{"formula": "Pt2HfSe5Te", "sg": "P3m1, no. 156", "case": "(0001) in-plane biaxial strain of -1.6%", "xc": "HSE06+D3(BJ)", "calculated band gap [eV]": 0.49}
{"formula": "Sb (antimony)", "sg": "I4/mmm, no. 139", "xc": "DFT-PBEsol", "calculated band gap [eV]": 0.00, "lab value": "Sb (amorphous): band gap = 0.1 eV"}
{"formula": "Ge3SSeTe", "sg": "Cm, no. 8", "xc": "PBE0-1/3", "remark": "doubtful: it relaxed to a cell whose proportions differ from the given one's by over 8%", "calculated band gap [eV]": 1.55}
{"formula": "AlInWO6", "sg": "P312", "xc": "hybrid DFT (HSE06)", "calculated band gap [eV]": 3.68}
{"formula": "ordered Mo1.5W0.5N", "sg": "Pmm2, no. 25", "case": "[001] axis strained uniaxially by +2%", "xc": "hybrid DFT (HSE06)", "calculated band gap [eV]": 0.00}
{"formula": "KMg2Cd2P3", "sg": "R-3m", "xc": "DFT (r2SCAN)", "calculated band gap [eV]": 1.12}
{"formula": "Cd2Zn3Se3Te2", "sg": "R3m", "case": "-1% biaxial strain in the (11-20) plane", "xc": "hybrid DFT (HSE06)", "calculated band gap [eV]": 0.93}
{"formula": "VWPd2", "sg": "Cmmm", "xc": "HISS+SOC", "calculated band gap [eV]": 0.00}
{"formula": "InAlGa2As4", "sg": "Cm", "xc": "DFT (r2SCAN)", "calculated band gap [eV]": 0.96}
{"formula": "Ga2Al2P3Sb", "sg": "R3m", "xc": "evGW@r²SCAN", "calculated band gap [eV]": 1.33}
{"formula": "HfBaAs2O8", "sg": "C2/m, no. 12", "xc": "hybrid DFT (HSE06)", "calculated band gap [eV]": 6.09}
{"formula": "zincblende Si0.5Ge0.5", "case": "+1.2% shear, axes [001] and [110]", "xc": "GFN1-xTB (tight binding)", "calculated band gap [eV]": 0.30, "lab value": "Si0.5Ge0.5 (alloy, amorphous): optical gap = 1.45 eV (film, hydrogenated a-Si,Ge:H, about 50 at.% Ge, glow discharge, Tauc plot)"}
{"formula": "RhMn2B2", "sg": "Cmmm, no. 65", "case": "+3% shear, axes [010] and [001]", "xc": "hybrid DFT (HSE06)", "calculated band gap [eV]": 0.00}
{"formula": "ordered PbS0.75Se0.25", "sg": "P4/mmm, no. 123", "case": "with the lattice vectors of Ca4S3Se", "xc": "r²SCAN0", "calculated band gap [eV]": 0.89}
{"formula": "VGa3", "sg": "I4/mmm", "xc": "DFT (r2SCAN)", "calculated band gap [eV]": 0.00}
{"formula": "Mg4GeSe5", "sg": "I4/m", "case": "+0.5% biaxial strain in the (001) plane", "xc": "hybrid DFT (HSE06)", "calculated band gap [eV]": 1.55}
{"formula": "MgCN2", "sg": "R-3m", "case": "-1% uniaxial strain along [11-20]", "xc": "DD-r²SCANH", "calculated band gap [eV]": 6.39}
{"formula": "Mg2BrI3", "sg": "Pm", "case": "+1.5% uniaxial strain along [010]", "xc": "rVV10", "calculated band gap [eV]": 3.14}
{"formula": "B2NP", "sg": "P3m1", "case": "+3% biaxial strain in the (11-20) plane", "xc": "hybrid DFT (HSE06)", "calculated band gap [eV]": 1.12}
{"formula": "Nb3V", "sg": "Fm-3m, no. 225", "xc": "DFT-PBEsol", "calculated band gap [eV]": 0.00}
{"formula": "NbHfN", "sg": "Cmmm, no. 65", "xc": "r²SCAN+SOC", "calculated band gap [eV]": 0.00}
{"formula": "CdGaSbSe", "sg": "R3m", "xc": "HSE12", "calculated band gap [eV]": 1.27}
{"formula": "CdZn2Ge3As6", "sg": "C2, no. 5", "xc": "hybrid DFT (HSE06)", "calculated band gap [eV]": 0.00}
{"formula": "rock-salt CdS", "sg": "Fm-3m", "case": "+1.5% uniaxial strain along [001]", "xc": "DFT (r2SCAN)", "calculated band gap [eV]": 0.67, "lab value": "unstrained CdS (P63mc): band gap = 2.42 eV (bulk)"}
{"formula": "Li3Sc3Ag3Al2Ga", "sg": "Imm2", "case": "-1% biaxial strain in the (001) plane", "xc": "DFT (r2SCAN)", "calculated band gap [eV]": 0.00}
{"formula": "CdAgY4", "sg": "P4/mmm, no. 123", "case": "with the lattice vectors of Y4AgIn", "xc": "hybrid DFT (HSE06)", "calculated band gap [eV]": 0.00}
{"formula": "TiSc2SrO6", "sg": "P-3m1, no. 164", "xc": "hybrid DFT (HSE06)", "calculated band gap [eV]": 3.19}
{"formula": "Ag3Cd2BiO6", "sg": "C2/m", "case": "-2% biaxial strain in the (010) plane", "xc": "AM05", "calculated band gap [eV]": 0.00}
{"formula": "Co3PdC", "sg": "Pm-3m", "xc": "DFT (LDA)", "calculated band gap [eV]": 0.00}
{"formula": "Y2Se2Te", "sg": "P-3m1, no. 164", "xc": "DFT (r2SCAN)", "calculated band gap [eV]": 1.67}
{"formula": "WZr4", "sg": "I4/m, no. 87", "case": "with the lattice vectors of Ti4W", "xc": "DFT-PBEsol", "calculated band gap [eV]": 0.00}
{"formula": "HfK2F4Br2", "sg": "C2/m, no. 12", "xc": "hybrid DFT (HSE06)", "calculated band gap [eV]": 6.46}